First-principles data

formula; symmetry; method; result
Y2Ni2Zn; C2/c; r2SCAN; "imaginary dielectric function ε_2 (interband only) at 3 eV 12; imaginary dielectric function ε_2 (interband only) at 5 eV 4.9"
kononovite (NaMg(SO4)F); -; r2SCAN; "magnitude of C_Q(Mg) 13.2 MHz; highest zero-field quadrupole resonance frequency of the Mg nuclei 3.90 MHz; V_zz at the S nucleus 0.46 ×10²¹ V/m²; EFG asymmetry (S) 0.51; magnitude of C_Q(S) 0.773 MHz; highest zero-field quadrupole resonance frequency of the S nuclei 0.403 MHz"